* Na2YScTe4 (P2/m): DFT (r2SCAN) formation energy -1.50 eV per atom
* Mo2TiSi3 (Amm2): DFT (PBEsol) formation energy -0.46 eV per atom
* HfPtS2Se2 (P-3m1): optB88-vdW formation energy -1.12 eV per atom
* Li6NCl3 (P-3m1): TPSS formation energy -1.29 eV per atom
* HfSnPtS6 (P3m1): OFR2 (remark: doubtful: it includes the strain energy of another functional's geometry) formation energy -0.91 eV per atom
* KTlBa2Br6 (R3): r2SCAN-L formation energy -2.10 eV per atom
* Ni2CuZn4 (I4/mmm): r2SCAN+rVV10 formation energy -0.14 eV per atom
* Cu3Al (P63/mmc): hybrid DFT (HSE06) (remark: doubtful: it includes the strain energy of another functional's geometry) formation energy -0.18 eV per atom [experimental value: Cu3Al (phase not stated): formation enthalpy -16.8 kcal/mol (298 K)]
* Pb6S3Se2Te (C2/m): DFT (PBEsol) formation energy -0.51 eV per atom
* Ga4Al2Sb3As3 (P-4m2): LAK (remark: doubtful: it includes the strain energy of another functional's geometry) formation energy -0.34 eV per atom
* PtNiGeSi (Pmc21): OFR2 formation energy -0.45 eV per atom
* NaCuHgSnSSe3 (P1): hybrid DFT (HSE06) formation energy -0.55 eV per atom
* Pb3Sn2S2Se3 (R3m): vdW-DF3-opt1 formation energy -0.56 eV per atom
* NaCuS (P63/mmc): vdW-DF2 formation energy -0.84 eV per atom
* ordered Sn0.375Si0.375Ge0.25 (Cm): SOGGA11 formation energy 0.11 eV per atom
* ordered PbS0.25Se0.25Te0.5 (R-3m): PET-MAD-S 1.6 (machine-learned potential) formation energy -0.59 eV per atom
* ordered In0.6Al0.4Sb (R3m): r2SCAN+D3(BJ)-ATM (remark: doubtful: it includes the strain energy of another functional's geometry) formation energy -0.21 eV per atom
* ordered Cs0.25Rb0.25Na0.5Br0.25Cl0.75 (Cm): DFT (PBEsol) formation energy -1.86 eV per atom
* ordered RbNa0.5Li0.5Se (P-4m2): DFT (r2SCAN) formation energy -1.33 eV per atom
* ZnTe (I4/m): MACE-MPA-0 (machine-learned potential) formation energy -0.38 eV per atom [experimental value: ZnTe (zincblende, F-43m): formation enthalpy -119.2 kJ/mol (298 K)]
* AgBi3S6 (P-1): hybrid DFT (HSE06) formation energy -0.14 eV per atom
* Au2SrSnCl6 (R-3): DFT (PBEsol) formation energy -1.01 eV per atom
* PbSiC (Cm): r2SCAN+SOC formation energy 0.59 eV per atom
* Sc2ZrTe4 (Cmmm): hybrid DFT (HSE06) formation energy -1.27 eV per atom